Simulation summary

Crystal	Space group	Method	Result
Y2NiIr	P2_1/m	DFT-r2SCAN	minimum nickel–iridium bond distance d_min 2.53 Å; minimum yttrium–iridium bond distance d_min 2.88 Å
Cs2CdGe	Cmcm	DFT-r2SCAN	minimum cadmium–germanium bond distance d_min 2.60 Å; shortest Cs–Cs bond length 3.93 Å
CsRuHBr6	P-1	r²SCAN+rVV10	minimum hydrogen–bromine bond distance d_min 1.70 Å; minimum ruthenium–bromine bond distance d_min 2.47 Å; minimum cesium–bromine bond distance d_min 3.58 Å
USe2O7	P-1	r²SCAN+rVV10	minimum selenium–oxygen bond distance d_min 1.66 Å; minimum uranium–oxygen bond distance d_min 1.78 Å
Tl4VCl6	P4/mnc	r²SCAN+U+rVV10	minimum vanadium–chlorine bond distance d_min 2.49 Å; minimum thallium–chlorine bond distance d_min 3.08 Å
HfTiSnC	P6_3mc	DFT-r2SCAN	minimum titanium–carbon bond distance d_min 2.17 Å; minimum hafnium–carbon bond distance d_min 2.25 Å; minimum titanium–tin bond distance d_min 2.95 Å
GeAsP	P21	r²SCAN+rVV10	minimum arsenic–phosphorus bond distance d_min 2.33 Å; minimum germanium–phosphorus bond distance d_min 2.34 Å
Ba2Sr3Ca2	C2/m	DFT-r2SCAN	minimum strontium–calcium bond distance d_min 4.01 Å; minimum barium–calcium bond distance d_min 4.14 Å
RbTlSnSe3	C2/m	r²SCAN+rVV10	minimum tin–selenium bond distance d_min 2.47 Å; minimum thallium–selenium bond distance d_min 3.30 Å; minimum rubidium–selenium bond distance d_min 3.31 Å
Dy(HCO2)3 (dysprosium(III) formate)	R3m	DFT-r2SCAN	minimum hydrogen–carbon bond distance d_min 1.09 Å; minimum carbon–oxygen bond distance d_min 1.25 Å; minimum dysprosium–oxygen bond distance d_min 2.35 Å
Co4Ni7Rh	P-1	DFT-r2SCAN	shortest Co–Co bond length 2.42 Å; minimum cobalt–nickel bond distance d_min 2.42 Å; shortest Ni–Ni bond length 2.43 Å; minimum nickel–rhodium bond distance d_min 2.50 Å
YNb2O6	C2/m	DFT-r2SCAN	minimum niobium–oxygen bond distance d_min 1.87 Å; minimum yttrium–oxygen bond distance d_min 2.27 Å
C16H16N4O3	P-1	r²SCAN+rVV10	minimum hydrogen–oxygen bond distance d_min 1.01 Å; minimum carbon–hydrogen bond distance d_min 1.08 Å; minimum carbon–nitrogen bond distance d_min 1.16 Å; minimum carbon–oxygen bond distance d_min 1.25 Å; shortest N–N bond length 1.28 Å; shortest C–C bond length 1.37 Å
Pu7SiCl12	R-3	r²SCAN+U	minimum plutonium–chlorine bond distance d_min 2.84 Å; minimum plutonium–silicon bond distance d_min 2.86 Å
MgZn5Ga2	Immm	DFT-r2SCAN	minimum zinc–gallium bond distance d_min 2.47 Å; minimum magnesium–gallium bond distance d_min 2.93 Å
BaAg5S4	P-1	r²SCAN+rVV10	minimum silver–sulfur bond distance d_min 2.37 Å; minimum barium–sulfur bond distance d_min 3.06 Å